DFT results

HCl-covered hexagonal La₂O₃(0001) (1.7 HCl per nm², starting from the bare surface) (surface unit cell of 1.20 nm²) was studied in r²SCAN+rVV10 (remark: from a provisional projection), where its average Cl–La ICOHP of added Cl bonded to 3 La equals -1.91 eV and its mean Cl-La bond order (ICOBI) for added Cl bonded to 3 La equals 0.30.